DFT results

[r²SCAN+rVV10] freestanding (001)-oriented Hf0.5Zr0.5O2 thin film 6 cation layers thick, cut from the ferroelectric orthorhombic Pca2_1 phase, polar axis c, Hf and Zr in alternate planes, 1×2 cell, with 2 × (OH⁻ added on the positive face and H⁺ added on the negative face), doped with 1 Sr for Hf and 1 O vacancy per 53 Å² cell, dopants in the outermost cation layer at the polarization's negative face (remark: this method missed its lab check; the doped film is only metastable with the dopants in the middle): segregation energy from the film's middle (negative if favorable) = -1.644 eV per Sr
[r²SCAN on r²SCAN+rVV10 geometries] substrate-free ZrO2 film 6 cation layers thick, cut parallel to the (101) plane of the tetragonal P42/nmc crystal, orientation given for a 3.6 × 3.6 × 5.2 Å bulk cell, uncapped, strontium doping in the second cation plane, 1 Sr in place of Zr with 1 oxygen vacancy per 45 Å² cell (remark: the same calculation in r2SCAN+rVV10 missed its lab check; the doped film is only metastable with the dopants in the middle): segregation energy from the film's middle (negative if favorable) = -0.747 eV per Sr